Simulation summary

Compound & Symmetry & System & Functional & Remark & Result \\
\hline
non-crystalline Ir$_{36}$Ta$_{54}$N$_{10}$ & - & melt-quenched, atoms at rest & r²SCAN + Kubo-Greenwood on PBEsol geometries & this method missed its lab check on glasses; not fully relaxed; a learned potential made the glass & ρ$_{res}$ 193 μΩ·cm \\
non-crystalline Ta$_{72}$Al$_{18}$C$_{10}$ & - & melt-quenched, atoms at rest & r²SCAN + Kubo-Greenwood on PBEsol geometries & this method missed its lab check on glasses; a learned potential made the glass & ρ$_{res}$ 168 μΩ·cm \\
Al2 Cu1 & I4/mcm & randomly distributed substitutional Pd on Cu sites, 11.9 per 100 lattice sites, or 36% of the Cu sites, atoms at rest, averaged over directions & r²SCAN + Kubo-Greenwood on PBEsol geometries & - & ρ$_0$ 9.9 μΩ·cm; residual resistivity per unit defect concentration 0.83 μΩ cm per % of sites \\
Al3 Sc1 & Pm$\bar{3}$m & randomly located fluorine interstitial defects (F_i), 12.0 per 100 lattice sites, atoms at rest, averaged over directions & LDA + Kubo-Greenwood on PBEsol geometries & not checked against measurements; the interstitials may not be on their most stable site; not fully relaxed & ρ$_0$ 120 μΩ·cm; residual resistivity per unit defect concentration 10 μΩ cm per % of sites \\